Calculated properties

We ran ωB97M-V//ωB97X-D3(BJ) on the process SnCl(OH)(g) + e⁻ → Sn(OH)(g) + Cl⁺(g) + 2e⁻ (remark: not checked against measurements) and found that its thermochemical threshold energy at 0 K is 17.14 eV.
We ran GGA-PBEsol on interstitial nitrogen in MgO (minimum-energy geometry along the jump path) (remark: the supercell may bias an open shell's anisotropy; not checked against measurements) and found that its lowest principal value of the elastic dipole (positive if it expands the crystal) (charge +1, Fermi level at the valence band top) is 12.8 eV, its middle principal value of the elastic dipole (positive if it expands the crystal) (charge +1, Fermi level at the valence band top) is 12.8 eV and its highest principal value of the elastic dipole (positive if it expands the crystal) (charge +1, Fermi level at the valence band top) is 18.8 eV.
When the transition state of the gas-phase ligand metathesis of MoO2I2 with SiH2Cl2 yielding MoH(O)2I and SiHCl2I (reaction path with 2S+1 = 1) is calculated with ωB97X-D3(BJ), the Si-I distance (forming bond) is 2.49 Å and the Si-I Mayer bond order (forming bond) is 0.92.
When SiMe3(NMe2) adsorbed on hydroxylated monoclinic ZrO2(-111), with 4.5 bridging OH per nm² (molecular adsorption, coverage 0.75 nm⁻²) is calculated with r²SCAN+rVV10 (remark: a bond of the surface opens), the net Bader charge on the adsorbate is 0.04 e and the vacuum level shift on adsorption is -0.33 eV.
We ran LAK ΔSCF on r²SCAN geometries on an O atom (of a hydroxyl; neighbours Zn at 2.05 Å (which has 4 O), In at 2.16 Å (6 O), In at 2.16 Å (6 O); H at 1.015 Å; 1.01 Å from the defect) at interstitial H (charge +1; as a hydroxyl; nearest metals Zn at 2.2 Å, Zn at 2.3 Å, In at 2.7 Å, In at 2.7 Å and In at 2.8 Å) in amorphous oxide with a metal composition of In:Ga:Zn = 4:1:1 (remark: a learned potential made the glass; includes a lasting rearrangement of the glass; without the cell's charged background, about 0.2 eV higher per unit of positive charge) and found that its core-level O 1s binding-energy shift (relative to its element's mean in the defect-free film) is 1.33 eV.
When Br-doped 2H-MoSe2 (P63/mmc) with 1.56% of Se sites substituted (5.0×10²⁰ cm⁻³) (bulk layered structure, periodically repeated neutral impurities, r2SCAN+rVV10 lattice of the pure host, spin-orbit coupling not included) is calculated with LAK on r²SCAN+rVV10 geometries (remark: not checked against measurements; the mass is rough, as the band is strongly mixed), the band velocity relative to the undoped band's (corrected for the array's band folding, at the Fermi surface) is 0.89.
We ran r²SCAN ΔSCF on r²SCAN+rVV10 geometries on a surface Ti atom (bonded to 5 O, and to O of the adsorbate; 1.6 Å below the adsorbate-free surface's top heavy atom) beside intact adsorbed iPrOH on anatase TiO2(001) hydroxylated to 4.7 terminal OH groups/nm² (0.78 nm⁻² coverage) (remark: the real surface's full reconstruction is left out; its calibration, in a metal, may not carry over; less sure for a transition metal in a compound) and found that its core-level Ti 2p3/2 binding energy (from the vacuum level of the adsorbate-free surface, calibrated to one measured line) is 463.51 eV.
We ran RPBE//rev-vdW-DF2 on SiCl2OCH(CH3)2 adsorbed on Si/Ti-terminated Ti5Si3(0001) (remark: the same calculation in rev-vdW-DF2 missed its lab check; the program warned about an electronic state) and found that its formation energy (against CH4(g), H2O(g), SiH4(g), HCl(g) and H2(g)) is -0.91 eV.
We ran HSE06 (relaxed in HSE06) on the O2 interstitial in amorphous InGaZnO4 with a low mass density of 5.24 g cm⁻³ (void-adjacent site where it sits as triplet O2 in charge state 0, neither O bonded to a metal, EF at the CBM, relative to O2 gas) (remark: a learned potential made the glass; not checked against measurements, and a related check on crystals missed; without dispersion; one site in one model; includes a lasting rearrangement of the glass) and found that its formation energy (charge -1) is -0.58 eV and its formation energy (charge -2) is -0.85 eV.
When a Si dangling bond (backed by three Si, a model of the Pb1 centre) with P in place of the Si near the interface of interface between Si4O5N2 and Si(001) (d_int = 1.1 Å (in Si, from interface #2)) is calculated with r2SCAN meta-GGA (remark: one site in one model; one charge is only metastable; the same calculation in HSE06 missed its lab check), the transition level above valence band of Si (+1/0) is -1.25 eV.
We ran PBE0-D3(BJ) on gaseous Mo(thd)3 (thd: 2,2,6,6-tetramethyl-3,5-heptanedionato) and found that its dipole moment is 0.46 D, its HOMO energy is -4.80 eV, its calculated HOMO-LUMO gap is 3.08 eV, its zero-point energy is 2226.7 kJ/mol, its standard entropy at 298 K is 1117 J/(mol K) and its harmonic wavenumber of the strongest infrared band is 1603 cm-1.
When rs-MgO (16-f.u. supercell, 1 Mg replaced with Ca) (stress-free, space group Im-3m, pseudocubic axes a ≤ b ≤ c) is calculated with DFT-LDA (remark: not checked against measurements), the lattice constant a is 4.204 Å, the lattice constant b is 4.204 Å, the lattice constant c is 4.204 Å and the volume per formula unit is 18.58 Å³.
When an isolated pair of neutral Ti and Y atoms (lowest electronic state found, relative to the separate atoms) is calculated with scalar-relativistic ωB97M-V (remark: not checked against measurements), the interaction energy (0.25 Å apart) is 9045.0 eV, the interaction energy (0.3 Å apart) is 5974.3 eV, the interaction energy (0.35 Å apart) is 4106.1 eV, the interaction energy (0.4 Å apart) is 2819.6 eV, the interaction energy (0.45 Å apart) is 2007.2 eV and the interaction energy (0.5 Å apart) is 1478.0 eV.
We ran DD-PBE0 on interstitial H in amorphous Ga-Zn oxide (Ga:Zn = 5:1) (174-atom sample no. 4, Fermi level at the conduction band minimum, against ½H2) (remark: a learned potential made the glass; not checked against measurements) and found that its formation energy at the most stable site (charge +1) is 0.06 eV and its formation energy at the most stable site (charge -1, counting only the hydride at -1) is -0.26 eV.
When the reaction Ni(cyclo[CCHCHCHCH])(Cp)* → Ni(Cp)* + cyclo[CCHCHCHCH]* on Al/Ni-terminated NiAl(110) is calculated with r²SCAN+rVV10//rev-vdW-DF2 (remark: the same calculation in rev-vdW-DF2 missed its lab check; the saddle has no imaginary mode on a rigid slab), the activation barrier from the adsorbed reactant is 0.52 eV.
When Sn at the coincidence interface of Mo(110) with O-terminated α-quartz SiO2(0001) (one solute atom per 1.19 nm², matched at 17:6 surface cells, rotated by 4.7°, SiO2 strained by -0.9% and -4.3%) is calculated with r2SCAN meta-GGA (remark: not checked against measurements; an idealized interface, with no sites tried inside the SiO2; the partner has distorted; the conductor would break within itself first; the fracture surfaces are metastable; the bare oxygen-rich face may have a lower form), the free-surface segregation energy from a substitutional site in bulk Mo (negative if bound) (solute on the Mo fracture surface) is -3.96 eV.
We ran ωB97M-V//ωB97X-D3(BJ) on gas-phase MoCl(CO) fragmenting into Mo(CO) and atomic chlorine (remark: not checked against measurements) and found that its bond dissociation energy at 0 K is 4.90 eV.
We ran r²SCAN+rVV10 on the reaction Al-O + HF → Al-F + H-O of one molecule with one Al-O bond in Al2O3 in non-crystalline form (breaking one 1.88 Å bond, chosen for its low saddle-point energy, between an attacked Al with 5 O ligands and a leaving O linking 3 Al at 94° and 131° to the bond) (remark: a learned potential made the glass) and found that its zero-point correction to the transition-state energy (relative to the free gas and the empty glass) is 0.02 eV.
We ran PBEsol on rescaled r²SCAN geometries on a freestanding NW (wire axis ∥ [100], D = 0.86 nm) of NiSi2 (Fm-3m) (longitudinal transport at 300 K, one 24-atom Ni8Si16 unit per period) (remark: not checked against measurements; run without spin, though it may be magnetic) and found that its ballistic conductance (Fermi level shifted by -0.2 eV) is 4.06 G₀, its ballistic conductance (Fermi level shifted by -0.1 eV) is 5.02 G₀, its ballistic conductance (Fermi level shifted by +0.1 eV) is 6.81 G₀ and its ballistic conductance (Fermi level shifted by +0.2 eV) is 6.62 G₀.
When interstitial Cr in cubic BAs (F-43m) (with the pure elements as reservoirs) is calculated with rev-vdW-DF2 with HSE06 band edges (remark: a lower state may be missing; not checked against measurements), the formation energy with Fermi level in mid gap is 3.75 eV and the most stable charge with Fermi level in mid gap is 0.00 e.
We ran LAK ΔSCF on r²SCAN geometries on an O atom (neighbours Ga at 1.82 Å (which has 4 O), Ga at 1.82 Å (4 O), In at 2.21 Å (6 O); 2.55 Å from the defect) at an O vacancy holding one H (charge +1; as H on metal; the missing O was bonded to 1 Ga and 2 Zn; nearest metals Zn at 1.7 Å, Zn at 1.8 Å, Ga at 2.6 Å, Zn at 3.1 Å and Ga at 3.2 Å) in amorphous oxide with a metal composition of In:Ga:Zn = 1:1:2 (remark: not checked against measurements; a learned potential made the glass; without the cell's charged background, about 0.2 eV higher per unit of positive charge) and found that its core-level O 1s binding-energy shift (relative to its element's mean in the defect-free film) is 0.27 eV.
When the etch step (*O)3SiF + HCl(g) + H2O(g) → (*O)2SiClF + *OH + H2O(g) (HCl breaking the Si-O back bond, with H2O as the proton's relay) on amorphous SiO2 with 4.1 OH per nm² (at the Si that starts bonded to F at 1.58, O at 1.60, O at 1.61 and O at 1.63 Å, whose 1.63 Å bond breaks, 1.45 nm² cell) is calculated with r²SCAN+rVV10 (remark: one patch of a glass that a learned potential made; one site of one small amorphous model; the reference surface relaxed to a lower form; the surface is metastable, as it has a lower form), the change in the cell's outward dipole (after the step, with any gaseous product gone, from the surface before the step) is -0.10 e Å.
We ran HISS on hydrogen interstitial close to the amorphous HfO2/amorphous InGaZnO4 interface (within amorphous HfO2, 5.2 Å off interface 1, attached to 1 O in charge state q = +1, to 2 Hf in charge state q = -1) (remark: one site in one model; one charge is only metastable; not converged with the cell's size; the same calculation in HSE06 missed its lab check) and found that its transition level above valence band of amorphous InGaZnO4 (+1/-1) is 4.80 eV.
When gaseous NiI2 is calculated with ωB97M-V//PBE0-D3(BJ), the ground-state spin multiplicity is 3.